crystal & case & functional & remark & reactive adsorption energy from the gas (negative if exothermic) [eV] \\
\hline
hexafluorobutadiene adsorbed on amorphous SiO2 with 4.1 Si-CH3 per nm² & coverage 0.69 per nm², reacted: split into C5H3F5 (with CH3 from the surface, unbound) and F (on Si), 1 C-F bond opened and 1 C-C bond formed & r2SCAN+rVV10 & not checked against measurements; one small patch, and a learned potential made the glass; other products may be lower & -3.21 \\
AlMe2Cl adsorbed on bare Si(100), with buckled dimers (p(2×2)) & coverage 0.85 per nm², reacted: split into AlCH3Cl (on Si) and CH3 (on Si), 1 Al-C bond opened & RPBE-D3//r2SCAN+rVV10 & the same calculation in r2SCAN+rVV10 missed its lab check; counts from the monomer, though the vapour can be largely dimers; other products may be lower & -2.38 \\
HCl adsorbed on the hydroxylated (0001) surface of α-Al$_2$O$_3$ carrying 5.1 terminal and 5.1 bridging OH per nm² & coverage 0.73 per nm², reacted: split into Cl (unbound) and H (on O), 1 Cl-H bond opened & RPBE-D3//r2SCAN+rVV10 & not checked against measurements; other products may be lower & -0.98 \\
CO$_2$ on an a-InGaZnO$_4$ surface with an OH density of 6.9 nm⁻² & coverage 0.86 per nm², reacted: CHO3 (with OH from the surface, on In and Zn) & r2SCAN+rVV10 & not checked against measurements; one small patch, and a learned potential made the glass; the surface is metastable, as it has a lower form; other products may be lower & -1.06 \\
atomic N adsorbed on aminated monoclinic HfO2(001), with 3.8 bridging NH2 and 3.8 bridging OH per nm² & coverage 0.95 per nm², reacted: N2H2 (with NH2 from the surface, on Hf) & rev-vdW-DF2//r2SCAN+rVV10 & not checked against measurements; the surface is metastable, as it has a lower form; other products may be lower & -3.16 \\
TiN(111) with 1 ML NH on the next N sites and adsorbed O$_3$ & coverage 1.08 per nm², reacted: split into O2H (with H from the surface, on Ti) and O (on Ti), 1 O-O bond opened & vdW-DF2 & not checked against measurements; an idealized termination; other products may be lower & -5.36 \\
HfCp(NMe2)3 adsorbed on hydroxylated anatase TiO2(001), with 4.7 terminal OH per nm² & coverage 0.78 per nm², reacted: HfC11H24N3 (with H from the surface, on O) & ωB97M-V//r2SCAN+rVV10 & not checked against measurements; the real surface's reconstruction is left out; other products may be lower & -1.94 \\
ZnEt2 adsorbed on bare Ge(100), with buckled dimers (p(2×2)) & coverage 0.78 per nm², reacted: split into ZnC2H5 (on Ge) and C2H5 (on Ge), 1 Zn-C bond opened & r2SCAN+rVV10 & this method missed its lab check; other products may be lower & -2.41 \\
Br2 adsorbed on Ru(0001), with a full layer of H in fcc hollows & coverage 0.99 per nm², reacted: split into 2 × Br (on Ru), 1 Br-Br bond opened & rev-vdW-DF2 & not checked against measurements; other products may be lower & -1.66 \\
HCl on an initially clean (100) surface of Si$_{0.5}$Ge$_{0.5}$ with tilted (buckled) dimers in a p(2×2) arrangement & coverage 0.82 per nm², reacted: split into Cl (on Si) and H (on Ge), 1 Cl-H bond opened & HSE06-D3//r2SCAN+rVV10 & the same calculation in r2SCAN+rVV10 missed its lab check; one random arrangement of the alloy; other products may be lower & -2.39 \\
MeOH adsorbed on bare Mo(110) & coverage 0.89 per nm², reacted: split into CH3O (on Mo) and H (on Mo), 1 O-H bond opened & RPBE & the same calculation in r2SCAN+rVV10 missed its lab check; other products may be lower & -1.58 \\
Si(nPr)Cl3 adsorbed on hydroxylated monoclinic ZrO2(-111), with 4.5 bridging OH per nm² & coverage 0.75 per nm², reacted: split into SiC3H7Cl2 (on O and Zr) and Cl (on Zr), 1 Si-Cl bond opened & r2SCAN+rVV10 & not checked against measurements; other products may be lower & -2.50 \\